Calculated properties

B3LYP-D4/C-PCM with 12 explicit outer waters run on [Cr(C₃H₂O₄)(OH)(H₂O)₃]⁰(aq), octahedral, quartet, ligand bound by 2 carboxyl O; ligand, in any protonation state: malonate finished: mean Cr–O_carboxyl distance = 1.961 Å, mean Cr–O(hydroxido) bond length = 1.912 Å, average Cr–O_w bond distance = 2.048 Å, number of H-bonds donated to outer-shell waters = 7, number of HOH···solute hydrogen bonds from the outer waters = 6